| crystal | case | functional | lowest lead–amine N Wiberg bond order | highest Wiberg index of the Pb–N(amine) bonds to the ligand | lowest Wiberg bond order from Pb to the ligand's alcohol OH | highest Wiberg bond order from Pb to the ligand's alcohol OH | Pb–O(water) Wiberg bond order |
|---|---|---|---|---|---|---|---|
| [Pb(C₂H₇NO)₂(H₂O)]²⁺ complex in water | roughly square pyramidal, singlet, ligand bound by 2 alcohol OH and 2 amine N, protonated at coordinated alcohol O ×2; ligand, in any protonation state: ethanolamine | ωB97M-V/SMD//B3LYP-D4 with no outer waters | 0.36 | 0.40 | 0.18 | 0.21 | 0.14 |